Simulation summary

We ran HSE06 on r²SCAN geometries on the I1 stacking fault on (0001) in BeO (P63mc) (under 2% compressive biaxial strain in the plane, repeated every 51 Å) (remark: not checked against measurements) and found that its calculated band-gap shrinkage is 0.026 eV, its valence band maximum relative to that of the perfect crystal is 0.017 eV, its conduction band minimum relative to that of the pristine bulk is -0.008 eV and its calculated band gap of the perfect crystal is 9.871 eV.

When the reaction Ru(C6H6)(chd) → C12H13Ru* + H* (by C-H scission; Ru(C6H6)(chd) = (benzene)(1,3-cyclohexadiene)ruthenium) at a full inhibitor layer of aniline (bound by aniline → C6H6N* + ½ H2; 1.9 per nm²), less one molecule per cell, on bare ruthenium(0001) (in-plane cell area 1.57 nm², pressure of the gas 10 Pa) is calculated with transition-state theory on rev-vdW-DF2//r²SCAN+rVV10 (remark: not checked against measurements; an unconfirmed saddle; assumes that the H is carried off; with estimated vibrations), the log10 of the net turnover frequency in s⁻¹ at 150 °C, neglecting competing reactions is 4.2, the log10 of the net turnover frequency in s⁻¹ at 250 °C, neglecting competing reactions is 4.2 and the log10 of the net turnover frequency in s⁻¹ at 350 °C, neglecting competing reactions is 4.1.

We ran RPBE on r²SCAN+rVV10 geometries on one Zn atom on unsupported monolayer h-BN with a hole formed by removing one N and its three neighbours, its 6 rim atoms each bonded to one H (remark: not checked against measurements) and found that its trans-sheet penetration energy barrier measured from the as-landed position is 1.88 eV.

When the reaction SiH2Cl2(g) → SiHCl2* + H* (dissociative adsorption) at the two atoms of one dimer (bare Si and bare Si) on (2×1) structure of the clean Si₀.₂₅Ge₀.₇₅(001) surface (A = 2.51 nm² per surface cell) is calculated with rev-vdW-DF2//r²SCAN+rVV10 (remark: not checked against measurements; one random arrangement of the alloy), the adsorption energy prior to reaction, negative for binding is -0.35 eV and the E_rxn (product vs. separated reactants) is -2.07 eV.

We ran PBEsol ΔSCF on r²SCAN+rVV10 geometries on a C atom (in a molecule with no bond to the surface; bonded to 2 H, O and C) of intact adsorbed EtOH on hydroxylated α-Al2O3(0001), with 15.3 bridging OH per nm² (coverage 0.73 per nm²) and found that its EB(C 1s) (adsorbate-free surface E_vac = 0, calibrated to one experimental line) is 291.19 eV.

We ran PBEsol on HSE06 geometries on interstitial H (charge +1; 1.0 Å into the amorphous HfO2 from the SiO2/HfO2 interface nearest the channel's lower face; nearest its centre are H at 0.0 Å, O at 1.0 Å and O at 1.9 Å) in a stack of HfO₂/SiO₂ on a (110)-oriented silicon substrate (remark: atoms' shifts narrowly missed their lab check; one small model of the interface) and found that its initial-state contribution to the defect-induced O 1s binding-energy shift of an atom 1.0 Å from the defect's center is 1.64 eV, its initial-state contribution to the defect-induced O 1s binding-energy shift of an atom 1.9 Å from the defect's center is 0.81 eV, its initial-state contribution to the defect-induced Si 2p binding-energy shift of an atom 2.6 Å from the defect's center is 0.46 eV, its initial-state contribution to the defect-induced O 1s binding-energy shift of an atom 2.7 Å from the defect's center is 0.25 eV, its initial-state contribution to the defect-induced Hf 4f binding-energy shift of an atom 2.7 Å from the defect's center is 0.49 eV and its initial-state contribution to the defect-induced Hf 4f binding-energy shift of an atom 2.8 Å from the defect's center is 0.68 eV.

We ran r²SCAN+rVV10 on the reaction Si-O + HBr → Si-Br + H-O of one molecule with one Si-O bond in organosilicate glass (SiCOH) with one methyl group to each Si (modelled as Si22C22O33H66) (at one 1.63 Å bond picked as typical, with the attacked Si bonded to 3 O and 1 C, and the leaving O to 2 Si at an angle of 133° to the bond, in the product) (remark: the glass is a bond-switching model) and found that its Si(attacked)–O(leaving) distance is 3.35 Å, its Si–Br_mol distance at the attacked Si is 2.21 Å, its distance between the Br of the molecule and the transferred H is 3.44 Å and its r(leaving O···transferred H) is 0.97 Å.

When a MoSSe/MoSe₂ heterobilayer with AbA CaC stacking (MoSSe on top, S-Mo-Se from bottom to top) (registry given bottom first, anions in caps, strained to a shared lattice constant a) is calculated with optB86b-vdW (remark: not checked against measurements; sensitive to the choice of valence shells), the energy relative to AbA BcB stacking is 7.02 meV per unit cell and the vertical distance between the nearest atomic planes of adjacent layers is 3.101 Å.

When gaseous TaH2 (name: tantalum dihydride) is calculated with B2GP-PLYP-D3(BJ)//ωB97X-D3(BJ) (remark: not checked against measurements; a ground state's spin is unsure), the vertical ionization potential is 7.40 eV and the adiabatic ionisation energy is 7.30 eV.

We ran rev-vdW-DF2//r²SCAN+rVV10 on the reaction N-H* + Hf(NMe2)4 → N-Hf(NMe2)3* + HNMe2 (Hf(NMe2)4 = tetrakis(dimethylamido)hafnium) on NH₂/NH-terminated amorphous Si₃N₄ (4.3 NH₂/nm², 4.3 NH/nm²) (A = 1.16 nm² per cell) (remark: not checked against measurements; includes a surface proton's move; its edge-sharing tetrahedra may be unusually reactive; one patch of a glass that a learned potential made; the slab has a lower form) and found that its reaction energy from the separated reactants to the adsorbed products is -0.72 eV, its reaction energy between isolated reactants and isolated products is -0.21 eV, its ΔE, separated reactants → separated products, annealed surface is -0.92 eV and its desorption energy of the gaseous by-product is 0.51 eV.

We ran RPBE-D3//r²SCAN+rVV10 on pyridine adsorbed on bare amorphous InGaZnO4 (molecularly adsorbed at 0.86 per nm²) (remark: not checked against measurements; one small patch, and a learned potential made the glass) and found that its electronic adsorption energy ΔE_ads, exothermic negative is -1.69 eV.

When H out-diffusion at the stepped Mo(321) surface (the most weakly bound atom of an adsorbed layer of 10.8 H atoms/nm² (6 per cell), with the others left on the surface, from its most stable site up to 2.15 Å deep to that on the surface, no tunneling) is calculated with RPBE + harmonic transition-state theory on rescaled rev-vdW-DF2 geometries and vibrations (remark: not checked against measurements; a lower route may have been missed), the log10 k (k in s⁻¹) at 200 °C is 10.6, the log10 k (k in s⁻¹) at 300 °C is 11.0 and the log10 k (k in s⁻¹) at 400 °C is 11.4.

We ran r²SCAN+rVV10//rev-vdW-DF2 on the reaction Me-amd* → CH3CNCH3* + CH3N* on Ni/Si-terminated NiSi(111) (Me-amd: N,N'-dimethylacetamidinate) (remark: not checked against measurements) and found that its reaction energy E_rxn, non-interacting separate adsorbates is -0.49 eV.

When the reaction [C2H3O2]* + HfI4 → I* + [C2H3O2]HfI3 at a full inhibitor layer of acetic acid (bound by AcOH + OH* → C2H3O2* + H2O; 3.4 per nm²) on amorphous SiO₂ film surface with an areal OH density of 4.1/nm² (in-plane cell area 1.45 nm², pressure of the gas 10 Pa) is calculated with transition-state theory on r²SCAN+rVV10 (remark: not checked against measurements; one patch of a glass that a learned potential made; the slab has a lower form; with estimated vibrations), the log10 A (s⁻¹), reaction from the adsorbed state, 250 °C is 13.1 and the common logarithm of the forward reaction rate coefficient (per second, from the adsorbed state) at 250 °C is -6.6.

When the reaction of the F⁻ anion with Ge(OH)₃–OGe(OH)₃ (model compound for GeO₂) that cleaves the Ge–O linkage in water (microsolvated by 3 extra waters, 1 mol/L etchant, associative route, not the most favorable path found) is calculated with LC-ωPBE-D3(BJ)/SMD//B3LYP-D4 (remark: this method missed its lab check), the maximum Gibbs energy rise from the reactants or any minimum to a later transition state at 25 °C is 65.3 kJ/mol.

When the reaction Si2H6(g) → SiH3* + SiH3* (dissociative adsorption) at the two atoms of one dimer (bare Si and bare Si) on H-covered silicon (001) surface with 2×1 periodicity, apart from the reaction site, containing one C atom in the nearest like top-layer site not bonded to the reaction site (A = 2.36 nm² per surface cell) is calculated with transition-state theory on HSE06-D3(BJ)//r²SCAN+rVV10 with a CCSD(T) cluster correction (remark: r2SCAN+rVV10 missed its lab check on barriers), the log₁₀ of the first-order rate constant for reaction from the adsorbed state, in s⁻¹, at 800 °C is 10.1 and the log₁₀ of the first-order rate constant for reaction from the adsorbed state, in s⁻¹, at 1000 °C is 10.5.

We ran ωB97X-D3(BJ) on gaseous Zr(MeCp)2⁻ (quartet, anion of: bis(methylcyclopentadienyl)zirconium) and found that its minimum center–ligand bond length r(Zr–C) is 2.452 Å, its maximum centre-to-ligand Zr–C distance is 2.512 Å and its MeCp-Zr-MeCp angle is 147 degrees.

We ran PBEsol on the jump of one solute Sb atom into a neighboring Nb vacancy in Nb (Im-3m) (2.86 Å jump with fractional vector 0.5, 0.5, 0.5) (remark: not checked against measurements) and found that its forward hop barrier is 0.76 eV.

When a free-standing (101) slab of polar orthorhombic (Pca21) ZrO₂ with 8 cation layers (polar direction c, strained +3% along both in-plane directions, compensating ions added per 39 Å² cell: 1 OH⁻ on the positive side, 1 H⁺ on the negative side) is calculated with one-shot HSE06 on r²SCAN+rVV10 orbitals and geometries (remark: not checked against measurements; sensitive to the arrangement of H; the k-mesh can miss a band edge), the electron affinity from the bulk CBM at the positive polar surface is 2.68 eV and the electron affinity of the P− face measured from the bulk EC is 1.12 eV.

When charge-compensated Y-doped tetragonal ZrO₂ (P42/nmc) with Y on 12.5% of cation sites and vacancies on 3.12% of O sites (zero external stress, random alloy modelled by one Zr₂₈Y₄O₆₂ SQS) is calculated with r²SCAN+rVV10, the average Bader charge per Y atom is 2.27 e, the average Bader charge per Zr atom is 2.69 e and the average Bader charge per O atom is -1.36 e.

We ran PBEsol on Cd-doped monoclinic ZrO₂ (P21/c) with Cd on 9.38% of cation sites and charge-compensating vacancies on 4.69% of O sites (zero external stress, random alloy modelled by one Zr₂₉Cd₃O₆₁ SQS) (remark: not checked against measurements; the polar phase is strongly distorted) and found that its ΔE vs. Pca2_1 is -43.1 meV per formula unit.

When a C atom (bonded to H, C and N; one of 2 alike) of intact adsorbed 1,3-dimethylimidazol-2-ylidene on bare, unpassivated (100) TiN (coverage = 0.86/nm2) is calculated with RPBE ΔSCF on r²SCAN+rVV10 geometries (remark: not checked against measurements; the hole is probably overscreened in this small cell; a charge-transfer final state, so the main line may lie higher), the core-level C 1s binding-energy shift (relative to C bonded to H, C and N in gaseous IMe, after adding the adsorbate-free surface's work function) is -1.67 eV.

We ran ωB97M-V//ωB97X-D3(BJ) on the gas-phase dissociative electron attachment e⁻ + MoI5 → MoI4⁻ + I (remark: not checked against measurements; unsure, as CCSD(T) disagrees) and found that its thermodynamic energy threshold E_thr at 0 K is -2.92 eV.

We ran LAK on r²SCAN geometries on an O atom (bonded to 3 In and 1 Ga; 2.48 Å from the defect) at an O vacancy (charge 0; the missing O was bonded to 2 In and 2 Ga; nearest metals Ga at 1.5 Å, Ga at 1.7 Å, In at 2.3 Å, In at 2.4 Å and Ga at 3.4 Å) in amorphous indium gallium zinc oxide with an atomic ratio of In:Ga:Zn = 4:1:1 (remark: such values missed their lab check; a learned potential made the glass; the structure isn't a minimum in HSE06) and found that its ¹⁷O quadrupolar coupling constant C_Q is 2.86 MHz.